Calculated properties

When an isolated pair of neutral Fe and Ga atoms (lowest electronic state found, relative to the separate atoms) is calculated with scalar-relativistic CCSD(T) (remark: not checked against measurements), the interaction energy at a separation of 2 Å is 0.013 eV and the interaction energy at a separation of 2.2 Å is -0.696 eV.
We ran scalar-relativistic CCSD(T) on the isolated neutral Zn–Hf diatomic system (most stable electronic state found, E = 0 for the dissociated atoms) (remark: not checked against measurements; lacks spin-orbit coupling, which matters here; less sure, as one determinant describes the pair poorly) and found that its interaction energy at a separation of 1.8 Å is 5.994 eV, its interaction energy at a separation of 2 Å is 2.653 eV and its interaction energy at a separation of 2.2 Å is 0.952 eV.
When the isolated neutral S–Tl diatomic system (most stable electronic state found, E = 0 for the dissociated atoms) is calculated with scalar-relativistic CCSD(T) (remark: not checked against measurements; lacks spin-orbit coupling, which matters here), the interaction energy at a separation of 1 Å is 147.7 eV, the interaction energy at a separation of 1.1 Å is 94.97 eV, the interaction energy at a separation of 1.2 Å is 61.82 eV, the interaction energy at a separation of 1.3 Å is 40.17 eV, the interaction energy at a separation of 1.4 Å is 25.64 eV and the interaction energy at a separation of 1.5 Å is 15.78 eV.
When the isolated neutral O–La diatomic system (most stable electronic state found, E = 0 for the dissociated atoms) is calculated with scalar-relativistic CCSD(T) (remark: not checked against measurements), the interaction energy at a separation of 0.2 Å is 8131.3 eV, the interaction energy at a separation of 0.25 Å is 4996.3 eV, the interaction energy at a separation of 0.4 Å is 1634.0 eV, the interaction energy at a separation of 0.5 Å is 865.0 eV, the interaction energy at a separation of 0.6 Å is 494.4 eV and the interaction energy at a separation of 0.7 Å is 301.7 eV.
When the isolated neutral K–La diatomic system (most stable electronic state found, E = 0 for the dissociated atoms) is calculated with scalar-relativistic PBE0 (remark: not checked against measurements), the interaction energy at a separation of 0.25 Å is 10884.5 eV, the interaction energy at a separation of 0.3 Å is 7014.7 eV, the interaction energy at a separation of 0.35 Å is 4731.2 eV, the interaction energy at a separation of 0.4 Å is 3330.1 eV, the interaction energy at a separation of 0.45 Å is 2428.9 eV and the interaction energy at a separation of 0.5 Å is 1807.6 eV.
We ran scalar-relativistic CCSD(T) on the isolated neutral Ne–Cr diatomic system (most stable electronic state found, E = 0 for the dissociated atoms) (remark: not checked against measurements) and found that its interaction energy at a separation of 2.6 Å is 0.155 eV and its interaction energy at a separation of 2.8 Å is 0.092 eV.
When the isolated neutral C–Y diatomic system (most stable electronic state found, E = 0 for the dissociated atoms) is calculated with scalar-relativistic Hartree-Fock (remark: not checked against measurements), the interaction energy at a separation of 1.5 Å is 2.625 eV and the interaction energy at a separation of 1.6 Å is 1.194 eV.
We ran scalar-relativistic LDA on the isolated neutral K–Au diatomic system (most stable electronic state found, E = 0 for the dissociated atoms) (remark: not checked against measurements) and found that its interaction energy at a separation of 0.7 Å is 671.1 eV, its interaction energy at a separation of 0.8 Å is 397.4 eV, its interaction energy at a separation of 0.9 Å is 241.8 eV, its interaction energy at a separation of 1 Å is 151.4 eV, its interaction energy at a separation of 1.1 Å is 96.78 eV and its interaction energy at a separation of 1.2 Å is 62.36 eV.
We ran scalar-relativistic ωB97M-V on the isolated neutral Sc–In diatomic system (most stable electronic state found, E = 0 for the dissociated atoms) (remark: not checked against measurements) and found that its interaction energy at a separation of 0.7 Å is 584.9 eV, its interaction energy at a separation of 0.8 Å is 354.8 eV, its interaction energy at a separation of 0.9 Å is 226.7 eV, its interaction energy at a separation of 1 Å is 150.4 eV, its interaction energy at a separation of 1.1 Å is 101.9 eV and its interaction energy at a separation of 1.2 Å is 69.78 eV.
We ran scalar-relativistic r2SCAN on the isolated neutral Ne–Tl diatomic system (most stable electronic state found, E = 0 for the dissociated atoms) (remark: not checked against measurements; lacks spin-orbit coupling, which matters here) and found that its interaction energy at a separation of 0.9 Å is 162.4 eV, its interaction energy at a separation of 1 Å is 105.4 eV, its interaction energy at a separation of 1.1 Å is 68.97 eV, its interaction energy at a separation of 1.2 Å is 44.61 eV, its interaction energy at a separation of 1.3 Å is 28.88 eV and its interaction energy at a separation of 1.4 Å is 18.83 eV.
We ran scalar-relativistic r2SCAN on the isolated neutral Cl–Mn diatomic system (most stable electronic state found, E = 0 for the dissociated atoms) (remark: not checked against measurements) and found that its interaction energy at a separation of 0.5 Å is 850.1 eV, its interaction energy at a separation of 0.6 Å is 496.6 eV, its interaction energy at a separation of 0.7 Å is 291.6 eV, its interaction energy at a separation of 0.8 Å is 167.6 eV, its interaction energy at a separation of 0.9 Å is 100.7 eV and its interaction energy at a separation of 1 Å is 64.42 eV.
When the isolated neutral Cu–Se diatomic system (most stable electronic state found, E = 0 for the dissociated atoms) is calculated with scalar-relativistic Hartree-Fock (remark: not checked against measurements), the interaction energy at a separation of 1.2 Å is 38.40 eV, the interaction energy at a separation of 1.3 Å is 24.45 eV, the interaction energy at a separation of 1.4 Å is 15.32 eV, the interaction energy at a separation of 1.5 Å is 9.370 eV, the interaction energy at a separation of 1.6 Å is 5.476 eV and the interaction energy at a separation of 1.8 Å is 1.269 eV.